[r2SCAN molecular dynamics] initially bare Al(111), then modified (added O: 1.2 per nm²), recoil ejection of AlO from the surface, kick along the outward normal to the group AlO as a whole with ligands that it shared with its neighbours, which has 9 Al-Al and 2 O-Al bonds to the surface and whose Al lies 0.76 Å below the highest atom, 0.83 nm² cell at 0 K, one trajectory after a recoil of 11.1 eV: height gain of the AlO after 7.67 fs = 0.530 Å, height gain of the AlO after 15.41 fs = 1.04 Å, height gain of the AlO after 23.23 fs = 1.51 Å, height gain of the AlO after 32.59 fs = 2.02 Å, height gain of the AlO after 42.27 fs = 2.51 Å, height gain of the AlO after 53.71 fs = 3.03 Å